Calculated properties

## Y2TaNbO8 (P-1)
MACE-MPA-0 (machine-learned potential) results
enthalpy of formation: -3.3 eV/atom